DFT results

Calculations on Fe$_2$AgGa$_3$ (P4/mmm, no. 123) with r²SCAN (remark: doubtful: it includes the strain energy of another functional's geometry) yield an energy of formation of 0.1 eV per atom.
Calculations on NbAuIn (P6$_3$/mmc, no. 194) with r²SCAN yield an energy of formation of 0.0 eV per atom.